We ran DFT-r2SCAN on an O atom (bonded to 2 In and 1 Ga at 1.93 to 2.16 Å) in a-InGaO (In:Ga = 1:2) (quenched sample no. 6, free of defects) (remark: such values missed their lab check; a learned potential made the glass) and found that its C_Q(¹⁷O) is 3.55 MHz and its quadrupolar asymmetry parameter ηQ is 0.20.